First-principles data

According to vdW-DF-C09, zinc incorporated on the gallium sublattice (Zn_Ga) in GaInAsSb (space group P3m1, trigonal) (sublattice concentration 1/9) (remark: doubtful: it includes the strain energy of another functional's geometry) has a substitution energy of 0.7 eV. According to r²SCAN, mercury incorporated on the zinc sublattice (Hg_Zn) in ZnCdTe2 (space group P-4m2, tetragonal) (sublattice concentration 1/8) has a substitution energy of 0.7 eV. At the GGA-PBEsol level, silicon incorporated on the boron sublattice (Si_B) in In3BN4 (space group P-43m, cubic) (sublattice concentration 1/8) shows a substitution energy of -2.0 eV. At the r2SCAN+rVV10 level, platinum incorporated on the bismuth sublattice (Pt_Bi) in rhombohedral bismuth selenide (sublattice concentration 1/14) shows a substitution energy of 1.6 eV.